Calculated properties

## α-aluminum oxide [R-3c], F replacing O paired with F replacing O (F_O–F_O), charge +1, spin 1/2, about C2 symmetry, nucleus: Al with 4 O at 1.80 to 1.99 Å, with the most spin, mean of 2 alike
PBEsol on HSE06 geometries results
remark: this charge is never the stable one; the isotropic part lacks core polarization
isotropic ²⁷Al hyperfine coupling a: 593 MHz
axial ²⁷Al hyperfine coupling b (A∥ = a + 2b): 21.3 MHz